the aqueous cleavage of the Si-O bond of Si(CH3)F2-OSiH3 (a cluster model of a low-k organosilicate) by OH⁻, 3 further explicit waters, etchant at 1 mol/L, associative path
functional: PBE0-D3(BJ)/SMD//B3LYP-D4
remark: this method missed its lab check
free energy of the pre-reaction complex with respect to the isolated reactants at 25 °C: 38.1 kJ/mol
Gibbs energy of activation for TS1 measured from the separated reactants (Si-O formation and H transfer, 25 °C): 41.8 kJ/mol
Gibbs energy of the addition intermediate at 25 °C measured from the isolated reactants: -20.2 kJ/mol
ΔG of TS2 vs. separated reactants (Si–O cleavage, 25 °C): 23.1 kJ/mol
product-complex free energy at 25 °C, referenced to the free reactants: -15.4 kJ/mol

monoclinic (P21/c) HfO2 with Ag on 6.25% of the cation sites and compensating vacancies on 4.69% of the O sites, stress-free, one quasi-random Hf30Ag2O61 cell
functional: r²SCAN
remark: not checked against measurements
shortest pseudocubic lattice parameter: 5.121 Å
intermediate-length cell edge in the pseudocubic setting: 5.178 Å
largest pseudocubic lattice parameter: 5.310 Å

dissociation of adsorbed SiHI₃ into SiHI₂* and I* on Ni-terminated δ-Ni₂Si(100) (lattice parameters b < a < c) bearing 15.3 Si atoms per nm², 1.05 nm² cell
functional: RPBE//rev-vdW-DF2
Ea of the reverse step, with the products adsorbed apart as the reference: 1.20 eV
transition-state energy referenced to the vapor-phase reactant: 0.65 eV

In-Ga-Zn oxide (amorphous, 1:4:1 metal atomic ratio), In atom (bonded to 5 O; 3.37 Å from the defect) at interstitial H (charge -1; as H on metal; nearest metals In at 1.9 Å, Ga at 1.9 Å, Zn at 2.6 Å, Ga at 2.8 Å and Zn at 3.1 Å)
functional: r²SCAN
remark: such values missed their lab check, which had only other elements; a learned potential made the glass; usually not the lowest form at this charge; includes a lasting rearrangement of the glass
C_Q(¹¹⁵In): -157 MHz
quadrupolar asymmetry parameter ηQ: 0.49

GaAl₃P₄ in P-43m, cubic, Mn dopant on a Ga site, an ordered alloy
functional: HSE
remark: this method missed its lab check
highest thermodynamically stable charge state: 1 e
lowest charge state that is stable: -1 e

NbB₂ in P6/mmm, hexagonal, Ag diffusion via vacancies, on Nb's site, paired with a vacancy of Nb
functional: RPBE on r²SCAN geometries
remark: the same calculation in r2SCAN missed its lab check; an upper bound
Q at fixed vacancy concentration: 5.26 eV

short-circuited TiN(111)/Al₀.₆₇Sc₀.₃₃N(0001)/TiN(111) capacitor with a wurtzite film and Ti-terminated electrodes, 8 cation planes thick, ordered alloy with zigzag chains of the rarer cation, rock-salt TiN strained to fit the film, single domain, with Mg in place of all the outermost cations at its top interface
functional: RPBE on r²SCAN+rVV10 geometries
remark: not checked against measurements; the electrode is strained by up to 5.6%; an interface reacted; such voltages were far off in lab checks, mostly with the wrong sign
built-in voltage (ΦBn,top − ΦBn,bottom)/q at D = 0: 0.24 V

reaction MoHCp2* → MoH(Cp)* + (Cp)* on Mo/Si-terminated tetragonal MoSi2(110)
functional: harmonic transition-state theory on rev-vdW-DF2
remark: this method missed its lab check on barriers
log10 of the rate constant of the forward reaction in s⁻¹ at 200 °C: 7.9
log10 of the rate constant of the forward reaction in s⁻¹ at 300 °C: 8.8
log10 of the rate constant of the forward reaction in s⁻¹ at 400 °C: 9.5
base-10 logarithm of the per-site reverse rate constant in s⁻¹ at 300 °C and unit coverages: 3.6

amorphous phase of Zr₂Al₂O₇, reaction Zr-O + HBr → Zr-Br + H-O of one molecule with one Zr-O bond, at one 2.19 Å bond picked as typical, with the attacked Zr bonded to 7 O, and the leaving O to 1 Al and 3 Zr at angles of 101°, 105° and 114° to the bond
functional: PBE0-D3(BJ) on r²SCAN+rVV10 geometries
remark: barely checked against measurements; a learned potential made the glass; other bonds change too; probably about 0.2 eV too low, to judge by coupled cluster on molecules; the search is unsure in glasses with a metal; the highest of 2 saddles; the attacked bond doesn't fully break
relative TS energy ΔETS (w.r.t. the gas-phase reactant and guest-free glass): 3.79 eV
Ea (from the molecule's lowest state next to the bond): 0.25 eV

zinc blende GaP in F-43m, cubic, pair made of a vacancy on the P sublattice and a Mg dopant on a Ga site, charge +1, spin 1/2, about C3v symmetry
functional: PBEsol on HSE06 geometries
remark: this charge is never the stable one
sum of Ga atomic spin populations: 0.61 electrons
sum of Mg atomic spin populations: 0.13 electrons
sum of P atomic spin populations: 0.26 electrons

adsorbate-free Cu(111), C atom (in C6H18N3Sn; bonded to 3 H and N; one of 6 alike) of reacted Sn(NMe2)4 (split into C6H18N3Sn (on Cu) and C2H6N (on Cu)), coverage 0.67 per nm²
functional: r²SCAN ΔSCF on r²SCAN+rVV10 geometries
remark: its lab check passed, but had no case like this; other products may be lower
EB(C 1s) (EF = 0, calibrated to one experimental line): 284.95 eV

gas-phase oxidative addition Rh(C2H4)(acac) + N2H4 → Rh(C2H4)(acac)(NH2)2, acac: acetylacetonate
functional: transition-state theory with Eckart tunneling on PBE0-D3(BJ)//ωB97X-D3(BJ)
remark: the same calculation in ωB97M-V missed its lab check on rates; spin-contaminated; may be far slower at low pressure
log10 of the high-pressure-limit rate constant (cm³ molecule⁻¹ s⁻¹) at 100 °C: -20.3
log10 of the high-pressure-limit rate constant (cm³ molecule⁻¹ s⁻¹) at 200 °C: -19.1
log10 of the high-pressure-limit rate constant (cm³ molecule⁻¹ s⁻¹) at 300 °C: -18.3
log10 of the high-pressure-limit rate constant (cm³ molecule⁻¹ s⁻¹) at 400 °C: -17.6

polar orthorhombic (Pca21) ZrO₂ with Tm on 6.25% of the cation sites and compensating vacancies on 1.56% of the O sites, stress-free, one quasi-random Zr30Tm2O63 cell
functional: HSE
remark: not checked against measurements; 4f levels left out
calculated energy band gap (counting any defect levels): 4.92 eV

amorphous InGaZnO4 of low density (5.53 g/cm³), O atom (bonded to 1 In and 2 Ga; to 2 In and 2 Ga without the defect; 3.72 Å from the defect) at an O vacancy with one H 2.6 Å away (charge -1; as H on metal; the missing O was bonded to 2 In and 1 Zn; the metals nearest to the vacant site are In at 1.5 Å, In at 1.9 Å, Zn at 3.3 Å, Zn at 3.4 Å and Zn at 3.5 Å)
functional: LAK on r²SCAN geometries
remark: such values missed their lab check; a learned potential made the glass; the structure isn't a minimum in HSE06; metals trap two of the electrons, and in HSE06 such forms are almost never as stable as charge +1
C_Q (e²qQ/h) of ¹⁷O: 3.09 MHz

Au_ad on free-standing ML 2H-WSe₂ at 4% tensile biaxial strain
functional: HSE
favoured charge state q for EF in the middle of the gap: 0.00 e
q_max (stable charge states): 1 e
stable charge state, min.: 0.00 e

In-Ga-Zn oxide (amorphous, 2:1:3 metal atomic ratio), Zn atom (bonded to 4 O at 1.95 to 2.03 Å), defect-free, quenched sample 4
functional: LAK on r²SCAN geometries
remark: such values missed their lab check; a learned potential made the glass
⁶⁷Zn NQCC (C_Q): 23.8 MHz

4H-SiC, pair made of a Ti dopant on a Si site and a S dopant on a C site, in its lowest form at each charge
functional: HSE
remark: not checked against measurements
(+1/0) charge transition level above the VBM at -1.5% hydrostatic volume change: 2.743 eV
(+1/0) charge transition level above the VBM at +1.5% hydrostatic volume change: 2.706 eV
(+1/0) charge transition level above the VBM at -2% biaxial strain in the (001) plane: 2.599 eV
(+1/0) charge transition level above the VBM at +2% biaxial strain in the (001) plane: 2.637 eV
(+1/0) charge transition level above the VBM at -1% strain under uniaxial stress along [100], most favorable defect orientation: 2.662 eV
(+1/0) charge transition level above the VBM at +1% strain under uniaxial stress along [100], most favorable defect orientation: 2.702 eV

In-Ga-Zn oxide (amorphous, 1:3:2 metal atomic ratio), O atom (bonded to 1 In, 1 Ga and 2 Zn; 3.82 Å from the defect) at an O vacancy (charge 0; the missing O was bonded to 2 In, 1 Ga and 1 Zn; nearest metals In at 1.8 Å, Zn at 1.9 Å, In at 2.3 Å, Zn at 3.2 Å and Ga at 3.2 Å)
functional: HSE06 on r²SCAN geometries
remark: such values missed their lab check; a learned potential made the glass; includes a lasting rearrangement of the glass
C_Q (e²qQ/h) of ¹⁷O: -2.40 MHz

polar orthorhombic (Pca21) Hf0.5Zr0.5O2 with Al on 3.12% of the cation sites and H on 1.56% of the anion sites, stress-free, one quasi-random Zr16Hf15AlO63H cell, uniform polarization reversal through the tetragonal structure
functional: r²SCAN
remark: not checked against measurements
ferroelectric switching barrier: 50.1 meV per formula unit
ΔE between final and initial polarization states, E_final − E_initial, with dopants kept on their original sites: 14.3 meV per formula unit
Ps along c (ΔP/2): 49.6 μC cm⁻²

B4 ZnO, Ru dopant on a Zn site, in the growth that favours it most, with chemical potentials relative to the elements of 0 eV for Ru and -1.49 eV for Zn
functional: r²SCAN with HSE06 band edges
remark: not checked against measurements
formation energy in the +2 charge state with the Fermi level at the valence band maximum: -1.10 eV
formation energy in the +1 charge state with the Fermi level at the valence band maximum: 0.74 eV
energy of defect formation with the Fermi level at the gap centre: 1.45 eV

removal of one chlorine atom from an isolated SnCl₃(NCO) molecule to leave SnCl₂(NCO)
functional: CCSD(T)//ωB97X-D3(BJ)
remark: not checked against measurements
bond dissociation energy (BDE) at 0 K: 3.63 eV

In_Hf defect near the interface between amorphous HfO₂ and the amorphous InGa₃Zn₂O₈ beneath it, 5.7 Å into the amorphous HfO2 from interface 2, at a site bonded to 7 O
functional: TASK
remark: one site in one model; one charge is only metastable; the glass itself may hold the carrier; includes a wider rearrangement of the stack; the same calculation in HSE06 missed its lab check
Et − Ev (0/-1), a-InGa₃Zn₂O₈: -0.66 eV

N_O defect near the interface of SiO₂ with the polar faces of GaN, 1.3 Å into the amorphous SiO2 from interface 1, the Ga face, (0001), of GaN against SiO2, at a site bonded to 1 Ga + 1 Si
functional: r²SCAN
remark: one site in one model; a metastable level in HSE06; the same calculation in HSE06 missed its lab check
E(+1/0) − EV, with EV of GaN: 0.42 eV

OsSi in Pm-3m, free-standing 0.83 nm thick (110) film, 4 atomic layers
functional: PBEsol on rescaled r²SCAN geometries
remark: this method missed its lab check on elements' work functions
WF: 5.11 eV